Calculated properties

According to revPBE, trigonal ZnSiN2 in P3m1, No. 156 has a Debye characteristic temperature from elastic data of 639.5 K.

According to DFT-PBE, MgGeO3 in C2/m (on the lattice of MgSiO3) has a Debye characteristic temperature from elastic data of 596.8 K.